We ran r²SCAN+U on the (010) surface of Mg3RuW4O16 (space group P2/c) (on: cation) and found that its ΔE_O* (metal/metalloid ion site) is -0.17 eV.
When the (010) surface of ZnFe7Si4O16 (space group Pc) (on: cation) is calculated with r²SCAN+U, the ΔE_O* (metal/metalloid ion site) is 1.14 eV.